Crystal	Space group	System	Theory	Result	measured
orthorhombic Rb2AgP	No. 63	start: r²SCAN	GW (G0W0 from r²SCAN)	calculated band gap Eg 2.1 eV	-
rhombohedral Li5Pt2P2	No. 166	-	r2SCAN meta-GGA	formation enthalpy -0.8 eV atom⁻¹	-
polar orthorhombic ZrO2	-	-	DD-r²SCANH with spin-orbit coupling	calculated band gap Eg 6.2 eV	ZrO2 (phase not stated): band gap = 5.8 eV (gate oxide)
monoclinic Na2TiO3	No. 14	-	r²SCAN+rVV10	formation enthalpy -2.7 eV atom⁻¹	Na2TiO3 (A): formation enthalpy = -1576.1 kJ/mol (298 K)
hexagonal HoGaO3	No. 185	-	r2SCAN meta-GGA	formation enthalpy -3.0 eV atom⁻¹	-
orthorhombic NaPdAg	No. 74	-	anisotropic Eliashberg theory in PBEsol	Tc (aniso. Eliashberg) 0.0 K	-
Cs2HfCl4F2	C2/m	-	r²SCAN+rVV10	volumetric mass density 4.02 g cm⁻³; energy relative to competing phases 36 meV per atom; atomization energy per atom 4.54 eV atom⁻¹	-
hexagonal Ca3Mg3CuTl2	No. 189	-	PBEsol, quasi-harmonic to first order	mean linear thermal expansivity at room temperature calculated with the PBEsol functional 19.9 10⁻⁶/K; average Grüneisen parameter at room temperature (PBEsol) 1.43; PBEsol temperature derivative of pressure at constant volume at room temperature 2.31 MPa/K	-
HgIn3	Pm-3m	-	DFT (PBEsol)	V/N 25 Å³ per atom	-
β-CdC2O4	-	-	r²SCAN+rVV10	net magnetization 0.0 μ_B/atom	-
RbGeBr3	Pna21	-	r2SCAN meta-GGA	volumetric mass density 3.69 g cm⁻³; energy relative to competing phases -11 meV per atom; atomization energy per atom 2.92 eV atom⁻¹	-
orthorhombic Ca6SiN2Se	No. 65	-	DD-r²SCANH with spin-orbit coupling	smallest vertical gap relative to the band gap Eg, both from DD-r2SCANH 0.00 eV	-
Li2PtH6	Fm-3m	-	r²SCAN+rVV10	pressure coefficient of the mean refractive index 20.80 10⁻³ per GPa; maximum stress-optic coefficient 5.6 per TPa; maximum M2 (longitudinal acoustic mode) 12.2 10⁻¹⁵ s³/kg; maximum n⁷p²/(ρv) for Brillouin scattering 229.5 10⁻⁹ m² s/kg	-
antiperovskite Y3SnC	-	-	r2SCAN meta-GGA	photon-energy span of the hyperbolic band 0.00 eV; CIELAB chroma 8; CIE 1976 lightness (L*) 72; a* 0.00; CIE b* 8; minimum plasma energy over polarizations 3.14 eV	-
tetragonal PbF4	No. 139	-	HSE06 hybrid DFT	calculated min. direct gap 4.33 eV; calculated band gap including spin-orbit coupling 3.91 eV	-
monoclinic LiN3	No. 12	-	r2SCAN meta-GGA	high-frequency dielectric constant ε∞ (r2SCAN) 2.81	-